DFT results

Calculations on an O atom (bonded to 1 In, 1 Ga and 1 Zn at 1.84 to 2.17 Å) in melt-quenched amorphous InGaZnO4 (quench rate 3 K/ps) (pristine structure from quench run 8) with HSE06 on r²SCAN geometries (remark: such values missed their lab check; a learned potential made the glass) yield a ¹⁷O quadrupole coupling constant (C_Q) of -3.79 MHz.